{"formula": "Sb2SmZn", "sg": "C222_1, no. 20", "case": "(111) slab", "xc": "r²SCAN", "surface energy [J/m²]": 0.50}
{"formula": "clinopyroxene Ge2NaO6Sc", "xc": "r²SCAN", "highest vibration at Γ, without the longitudinal shift [cm⁻¹]": 911, "share of the strongest infrared line between 770 and 1250 cm⁻¹ in the strength of all [%]": 16, "strength of the strongest infrared line between 770 and 1250 cm⁻¹ [km/mol per formula unit]": 1127, "strength per volume of all the infrared lines between 770 and 1250 cm⁻¹ [km/mol per Å³]": 17.66}
{"formula": "ordered In1.5Ga0.5O3", "sg": "R-3, no. 148", "xc": "r²SCAN", "density [g/cm³]": 6.94, "energy above competing phases [meV/atom]": 20, "cohesive energy [eV/atom]": 4.60}
{"formula": "As4BePb2Zn", "sg": "I-4, no. 82", "xc": "r²SCAN", "shear modulus [GPa]": 34, "Young's modulus [GPa]": 84}
{"formula": "La2O5Sn", "sg": "C2/c, no. 15", "xc": "BSE on r2SCAN", "linear dichroism of the O K edge [Mb]": 1.13, "depth of the O K edge's first peak under the conduction band by the Bethe-Salpeter equation [eV]": -1.1}
{"formula": "Bi3SbTe6", "sg": "P2_1/m, no. 11", "xc": "r²SCAN", "volume [Å³ per atom]": 37.1}
{"formula": "1T-PdS2", "xc": "optB86b-vdW", "density [g/cm³]": 5.49, "energy above competing phases [meV/atom]": 50, "states at Fermi level [per eV per atom]": 0.34, "experimental value": "PdS2 (orthorhombic, Pbca): density 4.71 g/cm³"}
{"formula": "P11Tl3", "sg": "Cm, no. 8", "xc": "r²SCAN", "calculated least direct gap [eV]": 0.85}
{"formula": "β-HfMo2O8", "sg": "C2/c", "xc": "BSE on r2SCAN", "linear dichroism of the O K edge [Mb]": 2.30, "depth of the O K edge's first peak under the conduction band by the Bethe-Salpeter equation [eV]": 1.8}
{"formula": "Zn3Al2Se6", "sg": "C2", "case": "bands: hse06, direction: fastest, kelvin: 300, field: 100, length: 50", "xc": "ensemble Monte Carlo (on r2SCAN's valleys corrected by HSE06)", "maximum drift velocity of electrons [10⁷ cm/s]": 1.68, "field at which electrons reach 90% of their maximum velocity [kV/cm]": 33, "field at the electrons' peak velocity [kV/cm]": 44, "fall of the electrons' velocity between the field of its maximum and twice that field [%]": 30, "drift velocity of electrons at 100 kV/cm [10⁷ cm/s]": 1.10, "mean energy of electrons at 100 kV/cm [eV]": 0.594}
{"formula": "N4NbSc5", "sg": "C2/m, no. 12", "xc": "anisotropic Eliashberg theory in r2SCAN", "superconducting temperature by anisotropic Eliashberg theory in r2SCAN, with any correction for spin-orbit coupling [K]": 0.1}
{"formula": "LaSnZn", "sg": "P6_3/mmc, no. 194", "xc": "r²SCAN", "formation energy [eV per atom]": -0.77}